{"compound": "trigonal HfZrMoTe₆", "space_group": "P3m1", "method": "r2SCAN+rVV10", "mean atomic volume [Å^3/atom]": 28.6}
{"compound": "orthorhombic Ca₃SiO", "space_group": "Imma", "system": "biaxial ε_∥ = -2%, (001) plane", "method": "r2SCAN", "E_strained − E_unstrained [meV per atom]": 8.029, "average in-plane normal stress (+ tensile, − compressive) [GPa]": -3.189}
{"compound": "monoclinic MoNb₂N₃", "space_group": "Cm", "method": "PET-OMAD-S (machine-learned potential)", "bulk modulus B [GPa]": 311}
{"compound": "Ba2MoO4", "space_group": "I4/mmm", "method": "AM05", "density of states within about 0.2 eV of the Fermi energy [states/eV per atom]": 0.392}
{"compound": "orthorhombic Nb₄CN₃", "space_group": "Amm2", "method": "SevenNet-l3i5 (machine-learned potential)", "mean atomic volume [Å^3/atom]": 11.2}
{"compound": "tetragonal ordered GaAs₀.₅Sb₀.₅", "space_group": "P4̄m2", "system": "biaxial ε_∥ = +0.75%, (001) plane", "method": "r2SCAN", "E_strained − E_unstrained [meV per atom]": 0.907, "average in-plane normal stress (+ tensile, − compressive) [GPa]": 0.769}
{"compound": "ScInAl2N4", "space_group": "P-4m2", "method": "rSCAN", "theoretical electronic band gap [eV]": 2.37}
{"compound": "tetragonal HfSc₃Pd₂Au₆", "space_group": "I4mm", "method": "vdW-DF-cx", "remark": "doubtful: it includes the strain energy of another functional's geometry", "heat of formation [eV/atom]": -0.82}
{"compound": "Al5AsSb4", "space_group": "R3m", "system": "+3% uniaxial strain along [1-100]", "method": "r2SCAN", "mean atomic volume [Å^3/atom]": 28.6}
{"compound": "triclinic MgBiSbF₁₂", "space_group": "P1", "method": "rVV10", "mean atomic volume [Å^3/atom]": 13.7}
{"compound": "rhombohedral ordered In₀.₂Ga₀.₈P₀.₄As₀.₆", "space_group": "R3m", "system": "under 4 GPa", "method": "HSE06", "remark": "without LO-TO splitting", "highest phonon wavenumber at q = 0 (without LO–TO splitting) [cm⁻¹]": 399}
{"compound": "tetragonal BSi₂P", "space_group": "I4̄2d", "method": "AFQMC", "E_coh [eV/atom]": 4.946}
{"compound": "orthorhombic ordered In₀.₅Al₀.₅N", "space_group": "Pmc2₁", "method": "HSE06", "theoretical electronic band gap [eV]": 2.51, "measured": "In0.5Al0.5N (alloy, wurtzite, P63mc): optical gap 2.56 eV (film, sputtered on sapphire, degenerate n-type 10^20-10^21 cm-3, Burstein-Moss shifted)"}
{"compound": "CsRbCaThSe4", "space_group": "P2/m", "method": "r2SCAN", "heat of formation [eV/atom]": -1.96}
{"compound": "monoclinic SiAs", "space_group": "C2/m", "system": "under 3 GPa", "method": "HSE06+D3(BJ)", "lowest zone-centre optic mode frequency (negative when imaginary) [cm⁻¹]": 69.43}
{"compound": "trigonal In₂AgSn₂", "space_group": "P3m1", "method": "r2SCAN", "mass density [g/cc]": 7.237, "nearest-neighbor distance averaged over all atoms [Å]": 2.893, "length of lattice vector a [Å]": 4.510, "c lattice constant [Å]": 7.491, "⟨d⟩ from the In site to its 11 NNs [Å]": 3.390}
{"compound": "rhombohedral PdCo₃GeSi₃", "space_group": "R3", "method": "r2SCAN", "heat of formation [eV/atom]": -0.29}
{"compound": "ZnLaCoAl2", "space_group": "P4/mmm", "method": "r2SCAN", "heat of formation [eV/atom]": -0.37}
{"compound": "hexagonal RbCuTe", "space_group": "P6₃/mmc", "system": "cell parameters taken from KCuTe", "method": "HSE03", "theoretical electronic band gap [eV]": 1.67}
{"compound": "tetragonal CaCuO₂", "space_group": "P4/mmm", "system": "(100)-plane biaxial strain: +3%, cell clamped out of plane", "method": "PBEsol", "lowest zone-centre optic mode frequency (negative when imaginary) [cm⁻¹]": -51.81}
{"compound": "Cs3AgTe", "space_group": "P63/m", "method": "revTPSS", "remark": "doubtful", "density of states within about 0.2 eV of the Fermi energy [states/eV per atom]": 0.366}
{"compound": "orthorhombic Hf₂ZrGa₃Al₆", "space_group": "Fmmm", "system": "under 2 GPa", "method": "LDA", "density of states within about 0.4 eV of the Fermi energy [states/eV per atom]": 0.314}
{"compound": "tetragonal AuCu₂SbS₄", "space_group": "I4̄2m", "system": "uniaxially strained by +2% along [001], zero transverse strain", "method": "PBEsol+D3", "density of states within about 0.2 eV of the Fermi energy [states/eV per atom]": 0.190}
{"compound": "tetragonal Y₃Ru₂Au", "space_group": "P4/mmm", "system": "uniaxially strained by +3% along [100], zero transverse strain", "method": "r2SCAN-L", "theoretical electronic band gap [eV]": 0.00}
{"compound": "trigonal ordered MgSe₀.₅S₀.₅", "space_group": "P3m1", "system": "(4,4) superlattice", "method": "r2SCAN", "mean atomic volume [Å^3/atom]": 24.3}
{"compound": "Pd2CoNi", "space_group": "C2/m", "method": "PBEsol", "total magnetic moment per atom [Bohr magnetons per atom]": 0.80}
{"compound": "orthorhombic BaAgZn₂Ga", "space_group": "Imm2", "method": "HSE06", "density of states within about 0.2 eV of the Fermi energy [states/eV per atom]": 0.372}
{"compound": "cubic Zr₂AgGa", "space_group": "Fm3̄m", "method": "r2SCAN+rVV10", "mean atomic volume [Å^3/atom]": 19.3}
{"compound": "rock-salt MgSe", "space_group": "Fm3̄m", "system": "uniaxially strained by +3.6% along [001]", "method": "r2SCAN", "mass density [g/cc]": 4.103, "nearest-neighbor distance averaged over all atoms [Å]": 2.715, "shortest Se–neighbor distance in the first coordination shell [Å]": 2.715, "distance from Se to its farthest first-shell neighbor [Å]": 2.835, "average lateral strain [%]": -0.755, "measured": "unstrained MgSe (rock salt, Fm-3m): density 4.21 g/cm³"}
{"compound": "rhombohedral TeO₃", "space_group": "R3̄c", "system": "uniaxially strained by -1.5% along [0001]", "method": "r2SCAN", "average lateral strain [%]": 0.673}
{"compound": "tetragonal BSi₂As", "space_group": "I4̄2d", "system": "biaxial ε_∥ = -0.75%, (001) plane", "method": "PBEsol", "lowest zone-centre optic mode frequency (negative when imaginary) [cm⁻¹]": 142.8}
{"compound": "rhombohedral BaLa₂Co", "space_group": "R3m", "method": "LAK", "density of states within about 0.2 eV of the Fermi energy [states/eV per atom]": 0.954, "mean Fermi speed [10⁵ m/s]": 3.074}